Simulation summary

| crystal | symmetry | system | functional | remark | result | expt. |
|---|---|---|---|---|---|---|
| ordered Al0.5Ga0.5N | P-4m2, no. 115 | neutral Ga vacancy, 32-atom simulation cell | DFT (r2SCAN) | doubtful: the cell, or its vacuum, may be too small for this result | M_tot per cell 1 μ_B; largest local magnetic moment (spin contribution) 0.362 μ_B | - |
| NTiW | P3m1, no. 156 | neutral W vacancy, vs. pure elements, 27 atoms/cell | PW91 | doubtful: it includes the strain energy of another functional's geometry | formation energy 1.70 eV | - |
| ordered In0.5Al0.5S | - | atomically thin sheet | DFT (PBEsol) | doubtful | CBM depth below vacuum 4.81 eV | - |
| strontium fluoride | Pnma, no. 62 | (001) slab, thickness t = 11.1 Å | DFT (PBEsol) | - | ionisation energy 7.26 eV | SrF2 (Fm-3m): ionisation energy = 10.96 eV (printed as work function, counted from valence band top) |
| BiLi2NbO6 | R-3, no. 148 | - | HSE06@PBE | - | computed width of the largest electronic gap close to EF 2.689 eV; computed ε(lowest unoccupied) − ε(highest occupied) 2.689 eV | - |
| GeSi5 | Imm2, no. 44 | (010) slab, H-terminated 11.7 Å slab | hybrid DFT (HSE06) | - | ionisation energy 4.98 eV | - |
| MoNbS2Se2 | Pm, no. 6 | atomically thin sheet, 2 monolayers | DFT (r2SCAN) | - | computed electronic band gap 0.00 eV | - |
| HfO4W | P21, no. 4 | (100) slab, thickness t = 9.8 Å | DFT (PBEsol) | - | CBM depth below vacuum 4.27 eV | - |
| RuNiAl2 | Fm-3m | Au substituting for Ni, 1 in 8 | DFT (LDA) | doubtful: it includes the strain energy of another functional's geometry | substitution energy E_sub 0.99 eV | - |
| Al5PAs3Sb | Imm2 | (010) surface, 6.1 Å film | PET-MAD-S 1.6+D3(BJ) (machine-learned potential) | - | E_surf 0.96 J/m^2 | - |
| Al2NP | P3m1, no. 156 | (11-20) slab, thickness t = 6.9 Å | RPBE+D3 | doubtful: it includes the strain energy of another functional's geometry | E_surf 0.55 J/m^2 | - |
| stannous oxide | - | As replacing O in a sheet, dopant: As, 6.25% | DFT (LDA) | - | z_max − z_min of the atomic positions 3.167 angstrom; ⟨d⟩ from the doped site to its 3 NNs 2.700 angstrom; ΔA_atom/A_atom 5.983 % | - |